Computed values

CoIrGe2Si2 (C2/m, no. 12) by mBEEF => volume 15 Å³ per atom